Calculated properties

formula & symmetry & system & method & remark & result \\
\hline
w-aluminum nitride & - & Ge dopant on an Al site adjacent to a Ge dopant on an Al site, charge 0, atom: N with 1 Ge at 1.81 Å and 3 Al at 1.85 to 2.00 Å, 1.8 Å from the defect & r²SCAN & - & N Bader charge q (ground state) -2.11 e; shift in the QTAIM atomic charge of N from its value in the defect-free crystal 0.30 e \\
α-cristobalite SiO2(101) with 4.9 NH2 per nm² & - & surface N atom (bonded to 2 H and Si, and to Zr of the adsorbate; 0.4 Å below the adsorbate-free surface's top heavy atom) beside the adsorbed product of the step N-H* + Zr(NMe2)4 → N-Zr(NMe2)3* + HNMe2, coverage 0.61 per nm² & r2SCAN on r2SCAN+rVV10 geometries & one of several forms of this termination; the surface is metastable, as it has a lower form; the product may have lower forms & ground-state QTAIM charge of N -1.65 e; Q_Bader of N (final state, incl. core-hole charge) -1.46 e \\
hydroxyl-terminated beta-Ga2O3 (010) surface carrying 5.8 OH/nm² at terminal sites and 5.8 OH/nm² at bridging sites & - & N atom (in C8H26HfN4; bonded to 2 C and Hf; one of 2 alike) of reacted Hf(NMe2)4 (turned into C8H26HfN4 (with H2 from the slab, on O)), coverage 0.73 per nm² & r2SCAN on r2SCAN+rVV10 geometries & other products may be lower & ground-state QTAIM charge of N -1.26 e; Q_Bader of N (final state, incl. core-hole charge) -1.19 e; number of electrons gained by the adsorbate on core-hole formation from Bader analysis, which overestimates the charge transfer 0.14 \\
bare wurtzite ZnO(10-10) & - & N atom (in C6H18N3Zr; bonded to 2 C and Zr, and to Zn of the surface; one of 2 alike) of the adsorbed product of the step Zr(NMe2)4 → Zr(NMe2)3* + NMe2*, coverage 0.75 per nm² & r2SCAN on r2SCAN+rVV10 geometries & the product may have lower forms & ground-state QTAIM charge of N -1.25 e; Q_Bader of N (final state, incl. core-hole charge) -1.20 e; number of electrons gained by the adsorbate on core-hole formation from Bader analysis, which overestimates the charge transfer 0.26; highest minus lowest initial-state N 1s core-level shift (CLS) among like atoms 0.05 eV \\
amorphous Si2N2O surface bearing 1.7 NH2, 3.4 OH and 3.4 NH nm⁻² & - & surface N atom (bonded to 2 Si, and to O of the adsorbate; 3.4 Å below the adsorbate-free surface's top heavy atom) beside reacted O2 (split into O (on N) and O (on Si)), coverage 0.85 per nm² & r2SCAN on r2SCAN+rVV10 geometries & one small patch, and a learned potential made the glass; the surface is metastable, as it has a lower form; other products may be lower & ground-state QTAIM charge of N -1.08 e \\
adsorbate-free cubic-phase TaN(100) with structural distortion & - & N atom (bonded to C and W, and to Ta of the surface) of intact adsorbed W(NtBu)2(NMe2)2, coverage 0.65 per nm² & r2SCAN on r2SCAN+rVV10 geometries & the thin slab distorts; the surface is metastable, as it has a lower form; at best metastable, as a reacted form is lower; a bond of the surface opens & ground-state QTAIM charge of N -1.28 e; Q_Bader of N (final state, incl. core-hole charge) -1.21 e; number of electrons gained by the adsorbate on core-hole formation from Bader analysis, which overestimates the charge transfer 0.84 \\
TiN(111), with a full layer of NH in the places of the next N & - & surface N atom (bonded to 2 H and 3 Ti; donating an H bond to Cl; 0.2 Å above the adsorbate-free surface's top heavy atom) beside reacted HCl (split into Cl (with no bond to the surface) and H (on N)), coverage 1.08 per nm² & r2SCAN on r2SCAN+rVV10 geometries & an idealized termination; other products may be lower & ground-state QTAIM charge of N -1.51 e; Q_Bader of N (final state, incl. core-hole charge) -1.36 e \\
wurtzite GaN & P63mc & Ca on Ga's site next to F on N's site, charge -1 & r²SCAN & - & Bader charge of one N atom 3.5 Å from the defect center -1.61 e; Bader charge of one Ga atom 3.5 Å from the defect center 1.63 e; Bader charge of one N atom 3.7 Å from the defect center -1.62 e; Bader charge of one Ga atom 3.7 Å from the defect center 1.60 e; Bader charge of one Ga atom 4.2 Å from the defect center 1.61 e \\
clean W(110) & - & N atom (bonded to 2 C and Hf, and to W of the surface) of intact adsorbed HfCp(NMe2)3, coverage 0.88 per nm² & r2SCAN on r2SCAN+rVV10 geometries & partly dissociated, with a bond stretched by over 18% & ground-state QTAIM charge of N -1.28 e; Q_Bader of N (final state, incl. core-hole charge) -1.21 e; number of electrons gained by the adsorbate on core-hole formation from Bader analysis, which overestimates the charge transfer 0.62 \\
a-HfO2 with OH coverage of 6.7 nm⁻² & - & N atom (in C6H19AlN3; bonded to H, 2 C and Al; donating an H bond to O) of reacted Al(NMe2)3 (turned into C6H19AlN3 (with H from the slab, on Hf and O)), coverage 0.84 per nm² & r2SCAN on r2SCAN+rVV10 geometries & one small patch, and a learned potential made the glass; other products may be lower & ground-state QTAIM charge of N -1.37 e; Q_Bader of N (final state, incl. core-hole charge) -1.29 e; number of electrons gained by the adsorbate on core-hole formation from Bader analysis, which overestimates the charge transfer 0.13 \\
BN & F-43m & Be on B's site next to interstitial H, charge 0 & r²SCAN & - & average Bader charge of 2 N atoms 2.7 Å from the defect center -2.19 e; Bader charge of one B atom 2.8 Å from the defect center 2.20 e; average Bader charge of 2 B atoms 2.9 Å from the defect center 2.19 e \\
clean β-Si3N4(10-10) surface & - & N atom (in C2H6N; bonded to 2 C, and to Si of the surface) of reacted Hf(NMe2)4 (split into C6H17HfN3 (on N and Si), H (on N) and C2H6N (on Si)), coverage 0.76 per nm² & r2SCAN on r2SCAN+rVV10 geometries & other products may be lower & ground-state QTAIM charge of N -1.58 e; Q_Bader of N (final state, incl. core-hole charge) -1.34 e; number of electrons gained by the adsorbate on core-hole formation from Bader analysis, which overestimates the charge transfer 0.20 \\
baddeleyite (zirconia) & - & Ca dopant on a Zr site adjacent to a N dopant on an O site, charge +3, on the O site with 3 Zr at 2.05 to 2.16 Å, atom: N with 2 O at 1.26 to 1.30 Å and 2 Zr at 2.47 to 2.73 Å, part of the defect & r²SCAN & - & N Bader charge q (ground state) 0.53 e \\
bare Cu2O (111) substrate & - & N atom (in C8H21N2Si; bonded to H, C and Si; donating an H bond to O) of reacted SiH2(NHtBu)2 (split into C8H21N2Si (on Cu and O) and OH (with O from the slab, with no bond to the surface)), coverage 0.81 per nm² & r2SCAN on r2SCAN+rVV10 geometries & another termination may be more stable; the surface is metastable, as it has a lower form; includes a rearrangement of the slab; other products may be lower & ground-state QTAIM charge of N -1.63 e; Q_Bader of N (final state, incl. core-hole charge) -1.39 e; number of electrons gained by the adsorbate on core-hole formation from Bader analysis, which overestimates the charge transfer 0.20 \\
fluorine-passivated Si(100)-2×1 surface with a single F on every dimer atom & - & N atom (bonded to 2 C and Sn; one of 3 alike) of intact adsorbed Sn(NMe2)4, coverage 0.85 per nm² & r2SCAN on r2SCAN+rVV10 geometries & at best metastable, as a reacted form is lower & ground-state QTAIM charge of N -1.29 e; Q_Bader of N (final state, incl. core-hole charge) -1.18 e; number of electrons gained by the adsorbate on core-hole formation from Bader analysis, which overestimates the charge transfer 0.12; highest minus lowest initial-state N 1s core-level shift (CLS) among like atoms 0.12 eV \\
bare Ir(111) & - & N atom (bonded to 2 C and Zr; one of 2 alike) of intact adsorbed Zr(NEtMe)4, coverage 0.63 per nm² & r2SCAN on r2SCAN+rVV10 geometries & - & ground-state QTAIM charge of N -1.26 e; Q_Bader of N (final state, incl. core-hole charge) -1.19 e; number of electrons gained by the adsorbate on core-hole formation from Bader analysis, which overestimates the charge transfer 0.57 \\
orthorhombic dimolybdenum carbide & Pbcn, #60 & N diffusing interstitially, at rest N takes a site of C and pushes that atom out, at the highest saddle for diffusion in three dimensions, N next to 4 Mo, host C displaced off the lattice sites & r²SCAN & - & partial charge on nitrogen from Bader analysis -1.34 e; volume of the N atom's Bader basin 8.8 Å³ \\
bare Ge(100) in the p(2×2) buckled-dimer reconstruction & - & N atom (bonded to 2 C and Sn; one of 2 alike) of intact adsorbed Sn(NMe2)4, coverage 0.78 per nm² & r2SCAN on r2SCAN+rVV10 geometries & at best metastable, as a reacted form is lower & ground-state QTAIM charge of N -1.27 e; highest minus lowest initial-state N 1s core-level shift (CLS) among like atoms 0.11 eV \\
a-Al2O3 with OH coverage of 7.2 nm⁻² & - & N atom (in C16H41N4Ta; bonded to H, 2 C and Ta) of reacted Ta(NtBu)(NEt2)3 (turned into C16H41N4Ta (with H2 from the slab, on O)), coverage 0.45 per nm² & r2SCAN on r2SCAN+rVV10 geometries & one small patch, and a learned potential made the glass; the surface is metastable, as it has a lower form; other products may be lower & ground-state QTAIM charge of N -1.20 e; Q_Bader of N (final state, incl. core-hole charge) -1.22 e; number of electrons gained by the adsorbate on core-hole formation from Bader analysis, which overestimates the charge transfer 0.09 \\
bare InP (110) substrate & - & N atom (bonded to 2 C and Hf; one of 2 alike) of intact adsorbed Hf(NMe2)4, coverage 0.68 per nm² & r2SCAN on r2SCAN+rVV10 geometries & - & ground-state QTAIM charge of N -1.27 e; Q_Bader of N (final state, incl. core-hole charge) -1.19 e; number of electrons gained by the adsorbate on core-hole formation from Bader analysis, which overestimates the charge transfer 0.24; highest minus lowest initial-state N 1s core-level shift (CLS) among like atoms 0.06 eV \\
tetragonal molybdenum disilicide & I4/mmm, #139 & brittle cleavage along a (001) sheet of N solutes occupying Si lattice sites, C11b structure, 2.44 N per nm² or 1 per 4 primitive cells of the plane, neutral cell, cut between atomic planes 1.33 Å apart, with Si outermost on both sides, with N in the crystal before cleaving & r²SCAN & - & partial charge on nitrogen from Bader analysis -1.67 e; nearest N–Si separation 1.8 angstrom; out-of-plane expansion at the sheet 0.06 angstrom \\
clean Co(0001) & - & N atom (bonded to 2 H and C, and to Co of the surface) of intact adsorbed BuNH2, coverage 1.19 per nm² & r2SCAN on r2SCAN+rVV10 geometries & - & ground-state QTAIM charge of N -1.17 e; Q_Bader of N (final state, incl. core-hole charge) -1.27 e; number of electrons gained by the adsorbate on core-hole formation from Bader analysis, which overestimates the charge transfer 0.44 \\
cubic trimolybdenum silicide & Pm-3n, #223 & N interstitial, most stable site, N next to 1 Si and 2 Mo & r²SCAN & - & partial charge on nitrogen from Bader analysis -1.78 e; volume of the N atom's Bader basin 9.4 Å³ \\
amorphous ZrO2 sandwiched between TiN(001) electrodes with 5.2 additional O atoms/nm² & - & N atom (bonded to 6 Ti at 2.12 to 2.27 Å; 2.9 Å from the defect's centre; 2.2 Å into the electrode from the electrode's outer plane) at O on N's site (in the electrode's outer plane) in a stack & r²SCAN & one small model of the interface & ground-state QTAIM charge of N -1.79 e \\